We ran harmonic transition-state theory on rev-vdW-DF2 on the reaction N2H4* → NH2NH* + H* on Ir(111) precovered with 1.9 acac per nm² (1.61 nm² cell, acac: acetylacetonate) (remark: this method missed its lab check on clean surfaces' barriers; any barrier to entering the layer is left out) and found that its log10 of the reactive sticking coefficient at 300 °C, neglecting site blocking by the layer is 0.0. When the reaction (CH3)2NNH2* → N(CH3)2* + NH2* on Mo(110) precovered with 1.7 PhEt per nm² (1.75 nm² cell, PhEt: ethylbenzene) is calculated with harmonic transition-state theory on r²SCAN+rVV10//rev-vdW-DF2 (remark: the same calculation in rev-vdW-DF2 missed its lab check on clean surfaces' barriers; the search may have missed a lower arrangement of the layer; any barrier to entering the layer is left out; may be too fast, as any rise to the separated fragments isn't counted), the log10 of the reactive sticking coefficient at 300 °C, neglecting site blocking by the layer is 0.0. We ran harmonic transition-state theory on RPBE//rev-vdW-DF2 on the reaction Ru(cymene)(chd)* → Ru(chd)* + cymene* on Ru(0001) precovered with 5.0 H per nm² (1.59 nm² cell, chd: 1,3-cyclohexadiene, cymene: p-cymene) (remark: the search may have missed a lower arrangement of the layer; any barrier to entering the layer is left out; DFT didn't follow the whole path; may be too fast, as any rise to the separated fragments isn't counted) and found that its log10 of the reactive sticking coefficient at 300 °C, neglecting site blocking by the layer is -24.3. We ran harmonic transition-state theory on rev-vdW-DF2 on Si2Cl6* dissociation to 2 SiCl3* on CoSi(100) (mixed Co/Si termination) with a CO coverage of 3.4 nm⁻² (1.17 nm² cell) (remark: this method missed its lab check on clean surfaces' barriers; any barrier to entering the layer is left out; only an estimate, as no saddle converged; may be too fast, as any rise to the separated fragments isn't counted) and found that its log10 of the reactive sticking coefficient at 300 °C, neglecting site blocking by the layer is -3.3. We ran harmonic transition-state theory on rev-vdW-DF2 on RhCl(PF3)2* → Rh(PF3)2* + Cl* on Rh(211) precovered with 11.2 B/nm² (1.78 nm² cell) (remark: this method missed its lab check on clean surfaces' barriers; the surface itself rearranges; only an estimate, as no saddle converged; may be too fast, as any rise to the separated fragments isn't counted) and found that its log10 γ at 300 °C, γ = reaction probability per gas-surface collision is 0.0. When the reaction Si2H6* → 2 SiH3* on Si-terminated IrSi(011) (axes b < a < c) precovered with 2.5 CH2CHCH2 per nm² (1.57 nm² cell) is calculated with harmonic transition-state theory on RPBE//rev-vdW-DF2 (remark: the path may rise further; any barrier to entering the layer is left out; only an estimate, as no saddle converged), the log10 of the reactive sticking coefficient at 300 °C, neglecting site blocking by the layer is -16.4.